## Hf<sub>4</sub>Zn<sub>2</sub>In<sub>5</sub> (P2/m, #10)
HSE06 hybrid DFT results
formation energy: -0.24 eV per atom

## Ta<sub>3</sub>Ag<sub>2</sub> (I4/mmm, #139)
MACE-MPA-0 (machine-learned potential) results
formation energy: 0.16 eV per atom

## TaVCo<sub>4</sub>Mo<sub>2</sub> (P-4m2, #115)
DFT (PBEsol) results
formation energy: 0.09 eV per atom

## MoCo2Ti (I4/mmm)
RPA@r²SCAN results
remark: doubtful: it includes the strain energy of another functional's geometry
formation energy: 0.01 eV per atom

## BeHg4Te5 (I-4)
DFT-LDA results
remark: doubtful: it includes the strain energy of another functional's geometry
formation energy: -0.18 eV per atom

## Y5Sc3As2P6 (R-3m)
DFT (PBEsol) results
formation energy: -1.58 eV per atom

## Mg<sub>6</sub>GeO<sub>8</sub> (Fm-3m, #225)
HSE06 hybrid DFT results
formation energy: -2.66 eV per atom

## VCrC (P-31m, #162)
r²SCAN+rVV10 results
formation energy: -0.29 eV per atom

## Sc3RuGa3Ge2 (P-62m)
DFT (PBEsol) results
formation energy: -0.75 eV per atom

## CaHgGe (P4/nmm, #129)
DFT (PBEsol) results
formation energy: -0.45 eV per atom

## SrCo<sub>2</sub>NiF<sub>8</sub> (P2/m, #10)
r2SCAN meta-GGA results
remark: not the ground state; doubtful: it includes the strain energy of another functional's geometry
formation energy: -2.68 eV per atom

## Cd<sub>2</sub>HgTe<sub>3</sub> (I4/mmm, #139)
HSE06 hybrid DFT results
remark: doubtful: it includes the strain energy of another functional's geometry
formation energy: -0.27 eV per atom

## NaZnP (P-6m2, #187)
PET-MAD-S 1.6 (machine-learned potential) results
formation energy: -0.53 eV per atom

## Ta3Nb4Co6 (R-3m)
OFR2 results
remark: doubtful: it includes the strain energy of another functional's geometry
formation energy: -0.23 eV per atom

## MgCdHg2S4 (P4mm)
HSE06 hybrid DFT results
remark: doubtful: it includes the strain energy of another functional's geometry
formation energy: -0.50 eV per atom

## Hf<sub>3</sub>CrAl<sub>2</sub>C<sub>2</sub> (P3m1, #156)
r2SCAN meta-GGA results
remark: doubtful: a missing or small moment may come from starting with too little spin, or none
formation energy: -0.55 eV per atom

## Nb<sub>3</sub>TeBr<sub>7</sub> (P3m1, #156)
r²SCAN+rVV10 results
remark: doubtful: it includes the strain energy of another functional's geometry
formation energy: -1.27 eV per atom

## LiNaBi<sub>2</sub>Te<sub>4</sub> (Imma, #74), Imma ordered phase, 46% dissimilar pairs
SevenNet-l3i5 (machine-learned potential) results
formation energy: -0.53 eV per atom

## ScAgZrSe<sub>4</sub> (Imma, #74)
vdW-DF-cx results
remark: doubtful: it includes the strain energy of another functional's geometry
formation energy: -1.24 eV per atom

## MoPd<sub>7</sub> (I4/mmm, #139)
HSE06 hybrid DFT results
formation energy: -0.10 eV per atom

## Co<sub>2</sub>NiIn<sub>3</sub> (P4/mmm, #123)
DFT (PBEsol) results
formation energy: 0.01 eV per atom

## YIr<sub>2</sub>GeP (I4mm, #107)
OFR2 results
remark: doubtful: it includes the strain energy of another functional's geometry
formation energy: -0.86 eV per atom

## Rb<sub>2</sub>TcF<sub>6</sub> (P-3m1, #164)
r2SCAN meta-GGA results
formation energy: -2.65 eV per atom

## Sc<sub>3</sub>Nb<sub>3</sub>Rh<sub>4</sub>In<sub>6</sub> (Amm2, #38)
MACE-MPA-0 (machine-learned potential) results
formation energy: -0.45 eV per atom

## RuPtP (F-43m, #216)
DFT (PBEsol) results
formation energy: -0.52 eV per atom

## Ga2ClBr5 (Pm)
rev-vdW-DF2 results
formation energy: -0.99 eV per atom

## Ta<sub>2</sub>V<sub>2</sub>CrRh (Cm, #8)
r²SCAN+rVV10 results
formation energy: -0.14 eV per atom

## Rb<sub>2</sub>BaZn<sub>2</sub>S<sub>4</sub> (C2/m, #12)
DFT (PBEsol) results
formation energy: -1.24 eV per atom

## Cr<sub>2</sub>FeN (P6<sub>3</sub>/mmc, #194)
DFT-LDA results
formation energy: -0.35 eV per atom

## PbSi<sub>5</sub>C<sub>3</sub>Ge<sub>3</sub> (P3m1, #156)
rSCAN results
formation energy: 0.27 eV per atom

## Au<sub>2</sub>CuGa (P4/mmm, #123)
DFT-LDA results
formation energy: -0.11 eV per atom

## Ca<sub>2</sub>N (R-3m, #166)
rVV10 results
formation energy: -0.87 eV per atom